Computed values

- Cd₂Hg₂STe₃ (R3m, #160): DFT (PBEsol) calculated band gap 0.0 eV
- tin(II) telluride (P6₃mc, #186): r²SCAN+rVV10 lowest optical phonon at the zone centre (negative if imaginary) 18.51 cm⁻¹
- CuHfAs₂ (R3̄m, #166): SevenNet-l3i5 (machine-learned potential) (remark: doubtful: it relaxed to a cell whose proportions differ from the given one's by over 8%) volume 18 Å³/atom
- BaZrAs₂ (P6₃/mmc, #194): r²SCAN+SOC density of states within about 0.2 eV of the Fermi level 0.154 states/eV per atom